Calculated properties

Q: What does PBE+D3(BJ) give for a free-standing 2D crystal of BiSbSe3 [No. 160] (thickness 1 layer) (remark: doubtful)?
A: The ionization potential (IP) is 5.7 eV.